Computed values

La2Ni4PdSb3 (#115); DFT-r2SCAN; ε_1 at 633 nm 1.6; ε_2 at 633 nm 14
Zr3Pd2Zn9 (#71); DFT-r2SCAN; abs. cross section per particle volume (small sphere in water, 400–700 nm) 20 μm²/μm³; abs. cross section per particle volume (small sphere in water, 700–1350 nm) 4.5 μm²/μm³
AmS2Cl2 (C2/m); r2SCAN+rVV10; effective mass of electrons along the crystallographic b axis 2.9 m_e; electron eff. mass (14° off the (100) normal) 3.3 m_e; effective electron mass at 14° to the c direction 17 m_e
La2RuPdC (#123); DFT-HSE06; computed energy band gap 0.00 eV
ZrNiSi2 (#63); DFT-r2SCAN; average interband ε₂ between 800 and 2500 nm 40
neptunium(IV) selenite (#14); r2SCAN+U; mean atoms-in-molecules (AIM) basin volume for Np 16.1 Å3; mean atoms-in-molecules (AIM) basin volume for Se 15.1 Å3; mean atoms-in-molecules (AIM) basin volume for O 14.5 Å3
La2TcPt3Si4 (P-4m2); DFT-r2SCAN; E_f -1.11 eV/atom
CaAg6Zn6 (#71); DFT-r2SCAN; reflectivity at 450 nm 72 %; reflectivity at 550 nm 78 %; reflectivity at 633 nm 81 %; reflectivity at 650 nm 82 %
Tl2Pb2TeO6 (#12); r2SCAN+SOC; spin splitting ΔE_VB 0.00 meV; k-linear spin-splitting coefficient of the valence band 0.00 eV Å; energy separation of the spin-split conduction bands 0.00 meV; spin-splitting coefficient α for conduction electrons 0.00 eV Å
Cs4RuO4 (#12); r2SCAN+rVV10; elastic constant C44 9.0 GPa; elastic constant C55 14.4 GPa; elastic constant C66 10.5 GPa; elastic constant C15 5.5 GPa; elastic constant C25 2.1 GPa; elastic constant C35 10.1 GPa
rutile NiF2 (P42/mnm); r2SCAN+U; EFG V_zz (Ni) -0.96 ×10²¹ V/m²; quadrupole asymmetry parameter for nickel 0.01; Ni quadrupolar coupling constant C_Q (absolute value) 3.74 MHz; highest-frequency Ni NQR line 1.87 MHz; EFG V_zz (F) -9.46 ×10²¹ V/m²; quadrupole asymmetry parameter for fluorine 0.42
CsTaNiS3 (P21/m); DFT-r2SCAN; Bader partial charge averaged over Cs sites 0.81 e; Bader partial charge averaged over Ni sites 0.31 e; Bader partial charge averaged over Ta sites 2.00 e; Bader partial charge averaged over S sites -1.04 e
Sr2AgN (Cmcm); DFT-r2SCAN; first-neighbor distance r(Sr–N) 2.56 angstrom; shortest Ag–Ag bond length 2.96 angstrom
SrSc5In3 (#193); DFT-r2SCAN; volume 24.9 Å³ per atom
Y3Pd5Cu2 (#127); DFT-r2SCAN; 4d-projected local density of states at the Fermi level per eV per yttrium atom 0.58; 4d-projected local density of states at the Fermi level per eV per palladium atom 0.17; 3d-projected local density of states at the Fermi level per eV per copper atom 0.094
CaPd3Si2 (P6/mmm); DFT-r2SCAN; plasma energy 5.26 eV; root mean square (RMS) electron velocity on the Fermi surface 6.33 ×10⁵ m/s; product of resistivity and mean free path 12.2 ×10⁻¹⁶ Ω m²; lowest plasma frequency ω_p 4.05 eV; largest principal plasma frequency 7.09 eV; ρλ product along the best axis 7.43 ×10⁻¹⁶ Ω m²